We ran GLLB-SC on rhombohedral Li$_{8}$PbO$_{6}$ (space group R$\bar{3}$, no. 148) and found that its electron effective mass is 0.82 m0.

When trigonal CaZn$_{2}$As$_{2}$ (space group P$\bar{3}$m1, no. 164) is calculated with revPBE, the electron effective mass is 0.21 m0.

We ran PBE+D3(BJ) on sellaite (MgF$_{2}$) and found that its electron effective mass is 0.53 m0.

When rutile SnO$_{2}$ (space group P4$_{2}$/mnm, no. 136) (-1.5% biaxial strain in the (001) plane) is calculated with AM05, the electron effective mass is 0.19 m0. As measured, unstrained SnO2 (P42/mnm) has an electron mass of 0.3 m_e (density-of-states).

When cubic Ca$_{4}$SO$_{3}$ (space group Pm$\bar{3}$m, no. 221) is calculated with PBEsol, the electron effective mass is 0.49 m0.

When wurtzite BN (+2.25% shear strain between [11-20] and [0001]) is calculated with non-SCC DFTB (tight binding), the electron effective mass is 0.71 m0.

When zinc blende ZnO is calculated with PBEsol+D3(BJ), the electron effective mass is 0.10 m0. Experiment gives ZnO (wurtzite, P63mc) an electron mass of 0.28 m_e (isotropic).

We ran PBE on trigonal YScInN$_{3}$ (space group P3m1, no. 156) and found that its electron effective mass is 0.47 m0.

When trigonal Mg$_{3}$P$_{2}$ (space group P$\bar{3}$m1, no. 164) is calculated with AM05, the electron effective mass is 0.33 m0.

When rock salt MgS (space group Fm$\bar{3}$m, no. 225) is calculated with LDA, the electron effective mass is 0.34 m0.

When 1T-SnS$_{2}$ (+0.5% biaxial strain in the (0001) plane) is calculated with LDA (VWN), the electron effective mass is 0.36 m0.

When zinc blende InP (space group F$\bar{4}$3m, no. 216) (-1.2% uniaxial strain along [110]) is calculated with PBE, the electron effective mass is 0.04 m0. Experimentally, unstrained InP (zincblende, F-43m) has an electron mass of 0.08 m_e (298 K).

When tetragonal ordered In$_{0.5}$Al$_{0.5}$P (space group P$\bar{4}$m2, no. 115) (+2.4% biaxial strain in the (100) plane) is calculated with PBE+D3(BJ) (remark: doubtful), the electron effective mass is 0.19 m0.

When cubic diamond (C) (+1.6% biaxial strain in the (001) plane) is calculated with PBE, the electron effective mass is 0.40 m0. As measured, unstrained C (diamond, Fd-3m) has an electron mass of 0.386 m_e (single crystal, conductivity, time-resolved cyclotron resonance).

When MgO (space group Fm-3m) (-0.8% uniaxial strain along [001]) is calculated with rev-vdW-DF2, the electron effective mass is 0.35 m0.

We ran PBEsol on tetragonal Rb$_{3}$TaO$_{8}$ (space group I$\bar{4}$2m, no. 121) and found that its electron effective mass is 1.32 m0.